First-principles data

| Formula | Case | Functional | Remark | Result |
|---|---|---|---|---|
| amorphous multicomponent oxide with In, Ga and Zn cations in a mole ratio of 2:1:2 | O atom (bonded to 2 In, 1 Ga and 1 Zn; 3.56 Å from the defect) at an O vacancy (charge +2; the missing O was bonded to 2 In and 2 Zn; nearest metals In at 2.4 Å, Zn at 2.7 Å, In at 2.8 Å, Zn at 3.2 Å and In at 3.6 Å) | LAK on r2SCAN geometries | such values missed their lab check; a learned potential made the glass; includes a lasting rearrangement of the glass | electric quadrupole coupling constant C_Q of the O-17 nucleus 1.60 MHz |
| In$_{2}$O$_{3}$ in the amorphous phase | O atom (bonded to 4 In; 3.50 Å from the defect) at interstitial H (charge +1; as a hydroxyl; nearest metals In at 2.7 Å, In at 2.7 Å, In at 2.7 Å, In at 2.8 Å and In at 2.9 Å) | DFT-r2SCAN | such values missed their lab check; a learned potential made the glass | electric quadrupole coupling constant C_Q of the O-17 nucleus 3.72 MHz; asymmetry parameter η of the electric field gradient tensor 0.86 |
| underdense amorphous InGaZnO$_{4}$ of density 4.75 g/cm³ | O atom (bonded to 2 In and 1 Zn; 2.64 Å from the defect) at interstitial H (charge -1; as H on metal; nearest metals In at 1.9 Å, In at 2.1 Å, In at 2.8 Å, In at 2.8 Å and Zn at 2.9 Å) | HSE06 on r2SCAN geometries | such values missed their lab check; a learned potential made the glass; the structure isn't a minimum in HSE06; usually not the lowest form at this charge | electric quadrupole coupling constant C_Q of the O-17 nucleus 4.81 MHz |
| amorphous In-Ga-O with In:Ga = 1:5 | O atom (bonded to 3 Ga; 2.63 Å from the defect) at interstitial H (charge +1; as a hydroxyl; nearest metals Ga at 2.4 Å, Ga at 2.6 Å, In at 2.7 Å, Ga at 2.9 Å and Ga at 3.6 Å) | LAK on r2SCAN geometries | such values missed their lab check; a learned potential made the glass | electric quadrupole coupling constant C_Q of the O-17 nucleus 4.00 MHz |
| amorphous multicomponent oxide with In, Ga and Zn cations in a mole ratio of 1:2:1 | O atom (bonded to 1 In and 2 Ga; 3.60 Å from the defect) at an O vacancy holding one H (charge -1; as H on metal; the missing O was bonded to 1 In, 1 Ga and 1 Zn; nearest metals In at 2.0 Å, Zn at 2.1 Å, Ga at 2.6 Å, Ga at 3.2 Å and Zn at 3.5 Å) | HSE06 on r2SCAN geometries | such values missed their lab check; a learned potential made the glass; metals trap two of the electrons, and in HSE06 such forms are almost never as stable as charge +1; includes a lasting rearrangement of the glass | electric quadrupole coupling constant C_Q of the O-17 nucleus 5.88 MHz |
| amorphous multicomponent oxide with In, Ga and Zn cations in a mole ratio of 3:1:1 | O atom (bonded to 4 Zn at 1.96 to 2.05 Å), quenched, defect-free, sample ID 4 | r2SCAN with semicore states | such values missed their lab check; a learned potential made the glass | electric quadrupole coupling constant C_Q of the O-17 nucleus -0.81 MHz |
| amorphous multicomponent oxide with In, Ga and Zn cations in a mole ratio of 1:3:2 | O atom (neighbours Ga at 1.85 Å (which has 4 O), Zn at 2.05 Å (5 O), In at 2.19 Å (4 O), In at 2.39 Å (6 O); 2.62 Å from the defect) at interstitial H (charge -1; as H on metal; nearest metals In at 1.8 Å, Zn at 2.0 Å, In at 2.8 Å, Ga at 2.9 Å and Zn at 3.2 Å) | LAK on r2SCAN geometries | such values missed their lab check; a learned potential made the glass; usually not the lowest form at this charge | electric quadrupole coupling constant C_Q of the O-17 nucleus -2.84 MHz; asymmetry parameter η of the electric field gradient tensor 0.34 |
| amorphous multicomponent oxide with In, Ga and Zn cations in a mole ratio of 4:2:3 | O atom (bonded to 2 In, 1 Ga and 1 Zn; 3.51 Å from the defect) at an O vacancy holding one H (charge +1; as H on metal; the missing O was bonded to 1 In, 1 Ga and 2 Zn; nearest metals Zn at 1.9 Å, Zn at 2.0 Å, Ga at 2.9 Å, Ga at 3.0 Å and In at 3.7 Å) | HSE06 on r2SCAN geometries | such values missed their lab check; a learned potential made the glass; includes a lasting rearrangement of the glass | electric quadrupole coupling constant C_Q of the O-17 nucleus 2.75 MHz |
| amorphous In-Ga-Zn oxide (In:Ga:Zn = 5:1:3) | O atom (bonded to 3 In and 1 Zn; 3.35 Å from the defect) at interstitial H (charge +1; as a hydroxyl; nearest metals In at 2.6 Å, Zn at 2.6 Å, In at 2.6 Å, In at 2.6 Å and In at 2.7 Å) | DFT-r2SCAN | such values missed their lab check; a learned potential made the glass; the sign means little, as η is near 1 | electric quadrupole coupling constant C_Q of the O-17 nucleus -1.41 MHz; asymmetry parameter η of the electric field gradient tensor 0.92 |
| amorphous multicomponent oxide with In, Ga and Zn cations in a mole ratio of 5:1:6 | O atom (bonded to 2 In and 2 Zn; 2.74 Å from the defect) at interstitial H (charge -1; as a hydroxyl; nearest metals Zn at 2.5 Å, In at 2.6 Å, In at 2.6 Å, Ga at 2.7 Å and Zn at 2.9 Å) | LAK on r2SCAN geometries | such values missed their lab check; a learned potential made the glass; it may ionize in a larger cell; metals trap two of the electrons, and in HSE06 such forms are almost never as stable as charge +1 | electric quadrupole coupling constant C_Q of the O-17 nucleus 2.98 MHz |
| amorphous multicomponent oxide with In, Ga and Zn cations in a mole ratio of 2:1:1 | O atom (bonded to 3 In and 1 Ga; 2.92 Å from the defect) at an O vacancy holding one H (charge -1; as H on metal; the missing O was bonded to 1 In, 1 Ga and 1 Zn; nearest metals Zn at 1.9 Å, In at 2.2 Å, Ga at 2.4 Å, Ga at 3.0 Å and Ga at 3.4 Å) | HSE06 on r2SCAN geometries | such values missed their lab check; a learned potential made the glass; metals trap two of the electrons, and in HSE06 such forms are almost never as stable as charge +1; includes a lasting rearrangement of the glass | electric quadrupole coupling constant C_Q of the O-17 nucleus -2.73 MHz |
| amorphous multicomponent oxide with In, Ga and Zn cations in a mole ratio of 3:1:2 | O atom (bonded to 1 In and 2 Ga; to 1 In and 3 Ga without the defect; 2.21 Å from the defect) at an O vacancy holding one H (charge +1; as H on metal; the missing O was bonded to 2 In and 1 Ga; nearest metals In at 2.0 Å, In at 2.4 Å, Ga at 2.4 Å, Ga at 3.2 Å and Zn at 3.5 Å) | HSE06 on r2SCAN geometries | such values missed their lab check; a learned potential made the glass | electric quadrupole coupling constant C_Q of the O-17 nucleus 3.56 MHz |
| amorphous multicomponent oxide with In, Ga and Zn cations in a mole ratio of 4:1:1 | O atom (bonded to 4 In at 2.13 to 2.30 Å), quenched, defect-free, sample ID 3 | r2SCAN with semicore states | such values missed their lab check; a learned potential made the glass | electric quadrupole coupling constant C_Q of the O-17 nucleus -2.43 MHz |
| amorphous multicomponent oxide with In, Ga and Zn cations in a mole ratio of 1:3:6 | O atom (bonded to 2 In and 2 Zn at 1.96 to 2.27 Å), quenched, defect-free, sample ID 3 | DFT-r2SCAN | such values missed their lab check; a learned potential made the glass; the sign means little, as η is near 1 | electric quadrupole coupling constant C_Q of the O-17 nucleus 2.25 MHz; asymmetry parameter η of the electric field gradient tensor 0.96 |
| amorphous In-Ga-O with In:Ga = 3:1 | O atom (bonded to 3 In; to 4 In without the defect; 3.08 Å from the defect) at an O vacancy (charge 0; the missing O was bonded to 4 In; nearest metals In at 1.9 Å, In at 2.1 Å, In at 2.3 Å, In at 3.0 Å and Ga at 3.2 Å) | HSE06 on r2SCAN geometries | such values missed their lab check; a learned potential made the glass; it may ionize in a larger cell | electric quadrupole coupling constant C_Q of the O-17 nucleus 4.13 MHz |
| amorphous In-Zn oxide (In:Zn = 1:5) | O atom (bonded to 1 In and 3 Zn; 3.59 Å from the defect) at an O vacancy (charge 0; the missing O was bonded to 3 In and 2 Zn; nearest metals In at 1.5 Å, Zn at 2.2 Å, Zn at 2.3 Å, In at 2.6 Å and In at 2.6 Å) | HSE06 on r2SCAN geometries | such values missed their lab check; a learned potential made the glass | electric quadrupole coupling constant C_Q of the O-17 nucleus -3.07 MHz |